Task: estimate the r2SCAN result for Sr₃Al₄ in Cmcm.
Answer: free-carrier plasma energy without interband screening 2.63 eV, unscreened plasma energy (minimum over polarisation directions) 1.29 eV, first (lowest) plasmon energy 11.12 eV, plasmonic quality factor −ε_1/ε_2 at 633 nm 0.40, total solar absorptance of an opaque surface 41 % and T_vis of a 10 nm film 31 %

Task: estimate the r2SCAN result for Ca2CuGa3 in Cm.
Answer: copper electric field gradient (V_zz) 2.29 ×10²¹ V/m², asymmetry parameter of the electric field gradient at Cu 0.12, size of the Cu NMR quadrupolar coupling C_Q 12.2 MHz and highest nuclear quadrupole resonance frequency of copper 6.10 MHz